First-principles data

Compound, Space group, Functional, Remark, ΔH_mix relative to Sc4InAl (P-6m2) and Sc4InGa (P-6m2) [meV per atom]
Sc8In2AlGa, Imm2, LDA, doubtful: it includes the strain energy of another functional's geometry, -1.957